DFT results

With r²SCAN+rVV10, we obtain for GaMe3 adsorbed on AlN(0001), with OH on three in four of the top Al atoms and H2O on the rest (coverage 1.00 per nm², intact) (remark: the slab has an unscreened polarization field; the surface is metastable, as it has a lower form; a bond of the surface opens) a shortest Ga_ads–O_surf bond distance of 2.16 Å and a largest Δr(Ga–C) upon adsorption of 0.030 Å.